First-principles data

Q: What does PBEsol on HSE06 geometries give for the Sn–C complex (Sn_{Si}–C_{i}) in diamond cubic Si [Fd-3m] (charge -1, spin 1/2, about Cs symmetry, nucleus: Si with 1 C at 1.76 Å and 2 Si at 2.29 Å, with the most spin) (remark: probably depends on the cell's size; the isotropic part lacks core polarization)?
A: The Si-29 contact hyperfine constant is -88.7 MHz and the anisotropic part b of the silicon-29 hyperfine interaction (where A∥ = a + 2b) is -23.0 MHz.

Q: What does PBEsol on HSE06 geometries give for the Al–C complex (Al_{Si}–C_{Si}) in β-Si3N4 (charge 0, spin 1/2, about C1 symmetry, nucleus: Si with 4 N at 1.72 to 1.74 Å, 1.72 Å from the atom with the most spin, the higher in isotropic coupling's size of 2 such) (remark: the isotropic part lacks core polarization)?
A: The Si-29 contact hyperfine constant is 24.2 MHz and the anisotropic part b of the silicon-29 hyperfine interaction (where A∥ = a + 2b) is 0.76 MHz.